beta-trisilicon tetranitride, pair made of hafnium replacing silicon and germanium replacing silicon, charge -1, spin 1/2, about C1 symmetry, nucleus: Si with 4 N at 1.65 to 1.75 Å, 3.06 Å from the atom with the most spin
functional: r²SCAN on HSE06 geometries
remark: this charge is never the stable one; the isotropic part lacks core polarization
isotropic part of the ²⁹Si hyperfine tensor: -63.6 MHz
²⁹Si anisotropic HFCC A_aniso (A∥ = A_iso + 2A_aniso): -3.01 MHz

4H-carborundum, pair made of phosphorus replacing silicon and boron replacing carbon, 4H polytype, charge +1, spin 1/2, on the quasi-cubic site of C and the quasi-cubic site of Si, about C1 symmetry, nucleus: Si with 4 C at 1.88 to 1.91 Å, 4.78 Å from the atom with the most spin, mean of 2 alike
functional: r²SCAN on HSE06 geometries
remark: rough, as it's sensitive to the k-mesh; the isotropic part lacks core polarization
isotropic part of the ²⁹Si hyperfine tensor: 7.58 MHz
²⁹Si anisotropic HFCC A_aniso (A∥ = A_iso + 2A_aniso): -3.02 MHz

diamond cubic Si (Fd-3m), Au on Si's site next to Se on Si's site, charge +2, spin 1/2, about Cs symmetry, nucleus: Si with 3 Si at 2.32 to 2.35 Å and 1 Au at 2.41 Å, with the most spin
functional: PBEsol on HSE06 geometries
remark: the isotropic part lacks core polarization
isotropic part of the ²⁹Si hyperfine tensor: -46.6 MHz
²⁹Si anisotropic HFCC A_aniso (A∥ = A_iso + 2A_aniso): -21.8 MHz

ZrSiO4 (I41/amd), La on Zr's site next to interstitial H, charge +2, spin 1, about C1 symmetry, nucleus: Si with 4 O at 1.60 to 1.64 Å, 1.64 Å from the atom with the most spin
functional: r²SCAN on HSE06 geometries
remark: the defect's images may have set the spin's place; the isotropic part lacks core polarization
isotropic part of the ²⁹Si hyperfine tensor: 13.0 MHz
²⁹Si anisotropic HFCC A_aniso (A∥ = A_iso + 2A_aniso): -0.18 MHz

α-quartz silicon(IV) oxide (P3₂21), osmium replacing silicon, charge +2, spin 1, about C2 symmetry, nucleus: Si with 4 O at 1.58 to 1.74 Å, 3.25 Å from the atom with the most spin, mean of 2 alike
functional: PBEsol on HSE06 geometries
remark: the ground state is unsure; the isotropic part lacks core polarization
isotropic part of the ²⁹Si hyperfine tensor: -8.14 MHz
²⁹Si anisotropic HFCC A_aniso (A∥ = A_iso + 2A_aniso): -1.14 MHz

HfSiO4 (I41/amd), Si on Hf's site next to Si on Hf's site, charge +2, spin 1, about C1 symmetry, nucleus: Si with 4 O at 1.60 to 1.68 Å, part of the defect, 3.99 Å from the atom with the most spin
functional: DFT-HSE06
remark: the isotropic part lacks core polarization
isotropic part of the ²⁹Si hyperfine tensor: 0.11 MHz
²⁹Si anisotropic HFCC A_aniso (A∥ = A_iso + 2A_aniso): -0.18 MHz

zinc-blende SiGe (F-43m), Ag on Si's site, an ordered alloy, charge -2, spin 1/2, about C1 symmetry, nucleus: Si with 4 Ge at 2.40 to 2.41 Å, 6.01 Å from the atom with the most spin
functional: r²SCAN on HSE06 geometries
remark: the isotropic part lacks core polarization
isotropic part of the ²⁹Si hyperfine tensor: -27.0 MHz
²⁹Si anisotropic HFCC A_aniso (A∥ = A_iso + 2A_aniso): -3.94 MHz

alpha-gallium mononitride, pair made of silicon replacing gallium and manganese replacing gallium, charge +1, spin 2, about Cs symmetry, nucleus: Si with 4 N at 1.75 to 1.79 Å, part of the defect, 3.2 Å from the atom with the most spin
functional: DFT-HSE06
remark: the isotropic part lacks core polarization
isotropic part of the ²⁹Si hyperfine tensor: -2.77 MHz
²⁹Si anisotropic HFCC A_aniso (A∥ = A_iso + 2A_aniso): -0.46 MHz